elementary step NH3* → NH2* + H* on CH2CHCH2-covered Mo(321) with 2.7 preadsorbed CH2CHCH2 per nm², lateral cell area: 1.11 nm² | RPBE//rev-vdW-DF2 | transition-state energy relative to the adsorbed reactant 0.83 eV | E_a of the reverse step, with the products adsorbed apart as the reference 1.68 eV | ΔE_TS relative to the clean surface (gas-phase reference for both) 0.53 eV
cubic HfN (space group Fm-3m, No. 225), Pd diffusion by exchange with a vacancy, replacing hafnium, with a hafnium-site vacancy as its partner | PBEsol on r²SCAN geometries (remark: not checked against measurements; activation energies built on it missed their lab check) | E_m (3D) 3.13 eV | maximum saddle-point energy of the dopant-moving jumps, with the lowest dopant–vacancy pair as zero 0.33 eV